First-principles data

compound, space group, system, functional, result
Ag2SiSeTe2, Cmc2_1, -, PBEsol, calculated smallest direct gap 0.545 eV
Ru3Rh4Co7, P3m1, "copper incorporated on the rhodium sublattice (Cu_{Rh}) (site 4 of 4), Cu doping level: 25%", r²SCAN+rVV10, density of states within about 0.4 eV of the Fermi level 0.967 states/eV per atom; spin polarisation near the Fermi level -21.37 %; net spin moment of the cell 13.69 μB; largest spin moment on one atom 2.036 μB